DFT results

1. La<sub>2</sub>LuN<sub>7</sub>Th<sub>4</sub> [P1]: r²SCAN density ρ 10.30 g/cc, energy relative to competing phases 42 meV per atom, cohesive energy per atom 6.68 eV atom⁻¹, total DOS at the Fermi energy 0.33 per eV per atom
2. 8H-CSi: r²SCAN hydrostatic piezoelectric charge coefficient 0.0 pC/N, minimum principal piezoelectric strain coefficient for a field along the polar axis 0.0 pC/N, largest shear component of the piezoelectric tensor d<sub>ij</sub> 0.2 pC/N, maximum thickness-shear electromechanical coupling coefficient k² 0.0 %
3. MgO<sub>7</sub>Pd<sub>3</sub> [R-3]: r²SCAN+rVV10 density ρ 5.86 g/cc, energy relative to competing phases 72 meV per atom, cohesive energy per atom 4.11 eV atom⁻¹
4. Y6Bi2O6Te [I4/mmm]: r²SCAN bulk modulus B<sub>0</sub> 79 GPa
5. C<sub>3</sub>GaY [P6/mmm]: r²SCAN E<sub>f</sub> -0.31 eV atom⁻¹
6. chalcopyrite As<sub>2</sub>CdSi, temperature: 300, grain: 50: Boltzmann equation in PET-MAD, on a structure that the potential relaxed and DFT didn't mean LTC in 50 nm grains at room temperature from Boltzmann transport calculations using a machine-learned force field 2.59 W/(m K)
7. B<sub>4</sub>LaW [P6/mmm], (10-12) facet: r²SCAN surface energy per unit area 1.50 J/m2
8. DyPbZr [P4/nmm]: r²SCAN (remark: 4f levels left out) calculated E<sub>g</sub> 0.00 eV
9. CuGaHg<sub>2</sub>Te<sub>4</sub> [Pmn2<sub>1</sub>], (100) facet: r²SCAN+rVV10 (remark: perhaps lowered by a distortion) surface energy per unit area 0.32 J/m2
10. Cu<sub>6</sub>KNaS<sub>4</sub> [R-3m], (0001) facet: r²SCAN+rVV10 (remark: may be polar) surface energy per unit area 0.71 J/m2
11. O3-CoNaO<sub>2</sub>: r²SCAN+rVV10 shear modulus 108 GPa, elastic modulus 265 GPa
12. β-Li<sub>3</sub>O<sub>4</sub>Ta: r²SCAN r2SCAN Boltzmann-transport lattice thermal conductivity κ<sub>l</sub> along the best-conducting direction at room temperature 3.09 W/(m K)
13. O<sub>20</sub>Sn<sub>7</sub>Ti<sub>3</sub> [Cmmm]: r²SCAN (remark: without LO-TO splitting) maximum zone-center phonon frequency (no LO-TO splitting) 773 cm⁻¹
14. BNV<sub>3</sub> [Pnma]: r²SCAN shear modulus 153 GPa, elastic modulus 389 GPa
15. NTi<sub>3</sub>Zn [Pm-3m]: r²SCAN volume 13.6 A^3/atom
16. Li<sub>2</sub>N<sub>4</sub>Zr<sub>3</sub> [R-3m]: r²SCAN E<sub>f</sub> -1.43 eV atom⁻¹